With r²SCAN, we obtain for intermetallic Mg2Au2Al in P4/mbm a resistivity × MFP, worst axis of 11.7 ×10⁻¹⁶ Ω m².

With r²SCAN, we obtain for intermetallic MgRuBi in I4/mmm a resistivity × MFP, worst axis of 36.5 ×10⁻¹⁶ Ω m².

Calculations on intermetallic Sr4Pt3Zn in Pmm2 with r²SCAN yield a resistivity × MFP, worst axis of 78.8 ×10⁻¹⁶ Ω m².

With r2SCAN+rVV10, we obtain for Cu2GaTe3 (copper gallium telluride) in Cc a resistivity × MFP, worst axis of 35.0 ×10⁻¹⁶ Ω m².

Calculations on Ag7FeF12 (silver iron fluoride) in R-3 with r2SCAN+U yield a resistivity × MFP, worst axis of 705 ×10⁻¹⁶ Ω m² and a charge-current spin polarization P_j of 100 %.

Calculations on BaSrAs in P21/m with r2SCAN+rVV10 yield a resistivity × MFP, worst axis of 322 ×10⁻¹⁶ Ω m² and a charge-current spin polarization P_j of 28 %.

Calculations on CeNiB4 (cerium nickel boride) in I4/mmm with r²SCAN yield a resistivity × MFP, worst axis of 20.1 ×10⁻¹⁶ Ω m².

With r²SCAN, we obtain for Al1 Ga2 Ge2 Ir1 Sc3 in Amm2 a resistivity × MFP, worst axis of 36.9 ×10⁻¹⁶ Ω m².

Calculations on intermetallic EuCuGa3 in I4mm with r²SCAN yield a resistivity × MFP, worst axis of 14.4 ×10⁻¹⁶ Ω m².

Calculations on intermetallic Ca6AgIn2 in P42/mnm with r²SCAN yield a resistivity × MFP, worst axis of 79.6 ×10⁻¹⁶ Ω m².

Calculations on intermetallic Ti4Nb3Pt2 in P-3m1 with r²SCAN yield a resistivity × MFP, worst axis of 24.0 ×10⁻¹⁶ Ω m².

With r²SCAN, we obtain for intermetallic Sc2Ni2Au in P4/mbm a resistivity × MFP, worst axis of 12.3 ×10⁻¹⁶ Ω m².